| crystal | space group | system | theory | computed band gap [eV] |
|---|---|---|---|---|
| AlBNAs | R3m | under biaxial strain of -0.75% in the (10-10) plane | HSE06@PBE | 0.90 |